{"compound": "Ti4GeB4N", "space_group": "P6_3/mmc", "method": "r²SCAN", "mean atomic volume [Å³/atom]": 10}
{"compound": "Ba4Pt11In", "space_group": "R3m", "method": "r²SCAN", "mean atomic volume [Å³/atom]": 25}
{"compound": "Ir3Sn3Ge4", "space_group": "Im-3m", "method": "r²SCAN", "mean atomic volume [Å³/atom]": 18}
{"compound": "GaIrSe3 (gallium iridium selenide)", "space_group": "P-3m1", "method": "r2SCAN+rVV10", "mean atomic volume [Å³/atom]": 22}
{"compound": "PbTb5Te5 (lead terbium telluride)", "space_group": "C2/m", "method": "r2SCAN+rVV10", "mean atomic volume [Å³/atom]": 32}
{"compound": "Cs4AgCl3 (cesium silver chloride)", "space_group": "Pm-3m", "method": "r²SCAN", "mean atomic volume [Å³/atom]": 46}
{"compound": "BaBeI4", "space_group": "Pnma", "method": "r2SCAN+rVV10", "mean atomic volume [Å³/atom]": 40}
{"compound": "Sc2Zr5B12N", "space_group": "R-3m", "method": "r²SCAN", "mean atomic volume [Å³/atom]": 10}